DFT results

Er2AlS [Cmcm] (temperature: 300, mass of: S, mass: 96.0) was studied in Boltzmann equation in r2SCAN, with S's mass set to 96 (remark: without scattering by electrons; metallic, and in good metals electrons carry most of the heat; the lattice part leaves out scattering by electrons, so may be too high), where its κ_L along b at 300 K (r2SCAN, phonon BTE, modified mass for one element) equals 4.25 W/(m·K) and its r²SCAN Boltzmann transport lattice thermal conductivity κ_lat along c at 300 K with an artificial mass for one element equals 7.35 W/(m·K).
HfTi4Te10 [P-3m1] was studied in r2SCAN+rVV10, where its net spin moment equals 0.00 μ_B/atom.
Experiment gives Lu2O3 (Ia-3) a thermal conductivity of 12.5 W/(m K) (bixbyite, 298 K). Within Boltzmann equation in r2SCAN, Lu2O3 [Ia-3] is found to have a ratio of coherence conductivity κ_c to total lattice thermal conductivity κ_L at 300 K (BTE with the r2SCAN functional) of 7.67 %, a highest-to-lowest directional ratio of lattice thermal conductivity κ_l at 300 K obtained by solving the BTE with r2SCAN force constants of 1.00, a minimum principal component of κ_ph(300 K) from the BTE at the r²SCAN level of 13.79 W/(m·K), a r2SCAN BTE mode-averaged phonon linewidth normalized by frequency at 300 K of 1.25 % and a mean phonon thermal conductivity at 300 K calculated with the r2SCAN functional of 13.8 W/(m·K).
CsSnSe3 [P-1] was studied in r2SCAN+rVV10, where its volume per atom equals 33.8 Å³/atom.
Within r2SCAN, intrinsic part, bands filled at 300 K, Ca3Ir4Si4 [I-43m] is found to have a r2SCAN spin Hall conductivity with spin polarization parallel to the spin current of 0 ħ/e S/cm and a spin Hall conductivity (r2SCAN) of 751 ħ/e S/cm.
Zr2MnFe3 [R-3m] was studied in r²SCAN, where its ρ_calc equals 7.41 g cm⁻³, its decomposition energy (negative if stable) equals 6 meV per atom, its cohesive energy equals 4.95 eV/atom and its D(E_F) equals 0.33 per eV per atom.
Within HSEsol, AlGeO3 [P-31m] is found to have an E_form of -2.43 eV/atom.
Within r²SCAN, BaNi2Cu3 [P6/mmm] is found to have a net spin moment of 0.00 μ_B/atom.
Within r²SCAN, Ca2Au6Ge3 [P-62m] is found to have a ρ_calc of 10.79 g cm⁻³, a decomposition energy (negative if stable) of 26 meV per atom, a cohesive energy of 3.73 eV/atom and a D(E_F) of 0.40 per eV per atom.
Within r²SCAN, Y3Co2B2N3 [I4/mmm] is found to have an E_form of -1.31 eV/atom.
BaSrLuBiO6 [F-43m] was studied in MPB, on r2SCAN with the gap of HSE06, where its minimum wavelength for anomalous GVD in a waveguide equals 718 nm.
Within r2SCAN, with independent particles, DyCdGa [P-62m] is found to have a film extinction coefficient at 365 nm of 3.01 and a refractive index n of the film at 365 nm of 2.25.